Computed values

gaseous RhOF2, name: difluorooxorhodium
functional: ωB97M-V//ωB97X-D3(BJ)
remark: not checked against measurements; spin-contaminated
vertical electron affinity: 2.60 eV

amorphous hydrogenated silicon carbide (a-SiC:H) containing 42 at.% hydrogen (Si₄₀C₄₄H₆₀ model), one HCl molecule, at one cell's bottleneck, in a ring of 9 Si and 9 C atoms, centred 1.59 Å from the nearest atom of the undisturbed glass, closest contact H to H 1.17 Å
functional: PBE0-D3(BJ) on r2SCAN+rVV10 geometries
remark: not checked against measurements; the glass is a bond-switching model; for the intact gas, which may also react with the glass; a lower path may be missing
activation energy for permeation, from the gas phase to the top of the easiest path through the glass: 2.44 eV
migration barrier from the lowest-energy site to the highest saddle point on the most favorable path through the glass: 2.69 eV

ordered Hf₀.₅Zr₀.₅O₂ in No. 65, point defect Ge(Zr)
functional: HSE
remark: the host's gap may be too narrow
(0/-2) CTL above the VBM: 3.98 eV
(0/-2) CTL below the CBM: 1.34 eV

amorphous InGaZnO4 of low density (5.24 g/cm³), In atom (bonded to 5 O; 3.97 Å from the defect) at an O vacancy holding one H (charge -1; as H on metal; the missing O was bonded to 2 In and 2 Zn; nearest metals Zn at 2.1 Å, In at 2.2 Å, In at 2.3 Å, Zn at 2.3 Å and Ga at 3.4 Å)
functional: r²SCAN
remark: such values missed their lab check, which had only other elements; a learned potential made the glass; it may ionize in a larger cell; metals trap two of the electrons, and in HSE06 such forms are almost never as stable as charge +1
¹¹⁵In quadrupolar coupling constant C_Q: -265 MHz
EFG asymmetry parameter η: 0.66

the reaction cyclo[C(CCH)CHCHCHCH]* → cyclo[C(C)CHCHCHCH]* + CH* on Mo(110)
functional: rev-vdW-DF2
remark: not checked against measurements
reaction energy at infinite separation of the adsorbed species: -0.03 eV

monoanion [Zn(HO₂)₃(H₂O)₂]⁻ in water solution, trigonal bipyramidal, singlet, ligand bound by 3 O, protonated at O ×3; ligand, in any protonation state: peroxide
functional: ωB97M-V/SMD//B3LYP-D4 with no outer waters
WBI(Zn–O_ligand): 0.18
Zn–OH₂ bond order (Wiberg): 0.08

unsupported 8-cation-layer (101) slab cleaved from ferroelectric o-HfO₂ (Pca21), polar axis c, with 3 × (O replaced by 2 F) on each face per 36 Å² cell
functional: r2SCAN+rVV10
remark: not checked against measurements; includes the effect of the field from its faces' net charge; it may have no barrier to the lower form; only metastable
slab excess energy over the bulk crystal and isolated HF and H₂O at 0 K, divided by the combined area of both faces: -0.660 J/m2
energy with respect to the bulk monoclinic (P21/c) phase and isolated HF and H₂O molecules at 0 K: -142.8 meV per cation
total-energy change per oxygen atom of the bare film replaced by 2 F, with uptake of HF and release of H₂O (exothermic if negative): -2.294 eV
relative energy (vs. this slab's lowest-energy structure found): 66 meV per cation

Si in Fd-3m, interstitial Zn at the 30° Shockley partial, Burgers vector 1/6⟨112⟩, line along ⟨110⟩, glide plane (111), core structure: glide set, with its core atoms paired along the line, one defect per 15.4 Å of line
functional: dielectric-dependent r2SCAN hybrid on r2SCAN geometries
remark: the same calculation in r2SCAN missed its lab check
segregation energy from the bulk (charge state +1) to the dislocation core (charge state 0), Fermi level at mid-gap, sign chosen so that positive means attraction: 1.29 eV

cubic GaAs, point defect Hᵢ, charge +1, no free-carrier scattering, 1e20 defects/cm³
functional: PBEsol (partly with r2SCAN force constants) + T-matrix and Boltzmann transport
remark: the same calculation in r2SCAN missed its lab check on dopants that give free carriers; the defect's scattering is probably a little low; from a small supercell, whose images affect the defect strongly; rough, as an atom is too loosely held to be harmonic
average rate of phonon scattering by defects at 0.5 THz from bond-stiffness changes alone: 0.14 ns⁻¹
average rate of phonon scattering by defects at 1 THz from bond-stiffness changes alone: 5.4 ns⁻¹
average rate of phonon scattering by defects at 1.5 THz from bond-stiffness changes alone: 100 ns⁻¹
average rate of phonon scattering by defects at 2 THz from bond-stiffness changes alone: 45 ns⁻¹
average rate of phonon scattering by defects at 3 THz from bond-stiffness changes alone: 30 ns⁻¹
average rate of phonon scattering by defects at 4 THz from bond-stiffness changes alone: 5.6 ns⁻¹

elementary step cyclo[CH(SiCl)CHCHCHCH]_ads → Cp_ads + SiCl_ads at the silicon-terminated NbSi₂(101̄2) surface
functional: rev-vdW-DF2
remark: the barrier may be too low, as DFT didn't follow the whole path
Si–C distance in the transition state, breaking bond: 2.68 Å
imaginary frequency of the transition state (magnitude, rigid slab): 105 1/cm
q_Bader(ads) at the TS: -0.74 e
ΔZPE‡ (forward): -0.02 eV

wz-AlN with a cation-site Sc concentration of 33.3%, (0001) film at -2% biaxial strain, one quasi-random Al32Sc16N48 cell, uniform polarization reversal through the layered hexagonal structure
functional: r2SCAN+rVV10
Ps = ΔP/2 along the c axis: 123.3 μC/cm²
average anion displacement during polarization switching, measured against the cations: 1.182 Å
path-averaged dynamical charge of the anion: -2.95 e

gas-phase ion-pair formation e⁻ + Sn(allyl) → Sn⁺ + allyl⁻ + e⁻
functional: B2GP-PLYP-D3(BJ)//ωB97X-D3(BJ)
remark: not checked against measurements
thermochemical threshold at 0 K: 8.70 eV

(2,4-dimethylpentadienyl)(ethylcyclopentadienyl)ruthenium adsorbed on TiN(111), with a full layer of NH in the places of the next N, coverage 1.08 per nm², intact
functional: r2SCAN+rVV10
remark: an idealized termination
surface deformation energy: 0.03 eV
adsorbate preparation energy: 0.03 eV
adsorbate-surface interaction energy E_int at the adsorbed geometry: -0.88 eV
ΔEc,nl on adsorption (nonlocal dispersion term): -0.71 eV

Mo₂N in No. 141, self-supporting film (orientation (001), thickness 0.4 nm), 6 atomic layers
functional: RPBE on rescaled r2SCAN geometries
remark: not checked against measurements
energy per atom relative to the bulk crystal at 0 K: 0.476 eV/atom
excess energy per unit nominal surface area at 0 K: 1.25 J/m2

pristine Cu(111), reaction HfCl4 → HfCl3* + Cl* at a full inhibitor layer of pyrrole (bound by pyrrole → C4H4N* + ½ H2; 4.0 per nm²), 1.48 nm² cell
functional: r2SCAN+rVV10
remark: an unconfirmed saddle; the inhibitors move aside, over an unknown barrier
reacting Hf–Cl bond distance at the saddle point: 3.50 Å
reacting Cl–Cu bond distance at the saddle point: 2.31 Å

the reaction Ru(tmm)* → Ru* + tmm* on Ru(0001), tmm: trimethylenemethane
functional: harmonic transition-state theory on RPBE//rev-vdW-DF2
log10 of the forward rate coefficient in s⁻¹ at 200 °C: 7.7
log10 of the forward rate coefficient in s⁻¹ at 300 °C: 8.6
log10 of the forward rate coefficient in s⁻¹ at 400 °C: 9.2
log10 of the reverse rate constant in s⁻¹ at 300 °C, per site at unit coverages: 5.5

amorphous SiO2 with 4.1 OH per nm², C atom (in CH3Ga; bonded to 3 H and Ga) of the adsorbed product of the step O-H* + O-GaMe2* → (O)2GaMe* + CH4 (earlier: GaMe3 binds at O-H and loses Me as CH4), coverage 0.69 per nm²
functional: PBEsol ΔSCF on r2SCAN+rVV10 geometries
remark: not checked against measurements; one small patch, and a learned potential made the glass; the surface is metastable, as it has a lower form; the product may have lower forms
C 1s core-level shift (CLS) referenced to C with 3 H and one Ga as bonded neighbors in the free TMGa molecule: 0.73 eV

an adlayer of AlCl on Al-terminated θ-CuAl2(001), 1.46 nm² cell
functional: rev-vdW-DF2
remark: at best metastable in rev-vdW-DF2
Φ(θ = 10.9 nm⁻²): 5.80 eV
mean Bader charge per adsorbate at 10.9 per nm²: 0.07 e

pristine W(110), bis(ethylcyclopentadienyl)ruthenium adsorbed on a full inhibitor layer of acetic acid (bound by AcOH → C2H3O2* + ½ H2; 7.4 per nm²), less one molecule per cell,, 1.48 nm² cell, gas at 10 Pa
functional: transition-state theory on r2SCAN+rVV10
remark: not checked against measurements; with estimated vibrations
log10(equilibrium coverage) of the molecularly adsorbed species at 250 °C, as a fraction of sites and with reactions neglected: -10.8

hydroxylated α-Al₂O₃(0001) with 15.3 bridging OH/nm², after substitution of 10.2 OH/nm² by Br, 1.37 nm² cell
functional: r2SCAN+rVV10
remark: a rebuilt layer, which a real surface needn't reach
broken back-bond count per simulation cell: 10

YCu2Sn2 in P4/nmm, r2SCAN structure
functional: GGA-PBEsol
resistivity–mean free path product for transport along a, constant-λ approximation: 14.8 ×10⁻¹⁶ Ω m²
product of bulk resistivity and electron mean free path for current along c, with constant mean free path: 19.8 ×10⁻¹⁶ Ω m²
resistivity-mean free path product ρλ in the constant-λ approximation (from the orientationally averaged conductivity): 16.2 ×10⁻¹⁶ Ω m²

dangling bond of Ge3≡Ge• type near the Ge(001)/Al₂O₃ interface, 0.3 Å into the Ge from interface 1, the upper (001) face of Ge against Al2O3
functional: TASK
remark: one site in one model; shallow levels aren't counted; includes a wider rearrangement of the stack
equilibrium charge state at EF = E_VBM of Ge: 1 e
thermodynamically stable charge state for EF at the Ge CBM: -1 e

HfF₄ (100) with one HfF₄ unit added, reaction Hf* + F* + Sn(acac)2(g) → Hf(acac)* + SnF(acac)(g) at the added Hf atom (originally bonded to 6 F), 1.52 nm² cell
functional: rev-vdW-DF2//r2SCAN+rVV10
remark: not checked against measurements
reaction energy of the ligand's uptake: -1.22 eV

the reaction IrF2* + H* → IrF* + HF* on Ir(211) precovered with 3.7 N per nm², 1.09 nm² cell
functional: harmonic transition-state theory on rev-vdW-DF2
remark: this method missed its lab check on clean surfaces' barriers
log10 of the reverse rate constant in s⁻¹ at 300 °C, per site at unit coverages: 8.0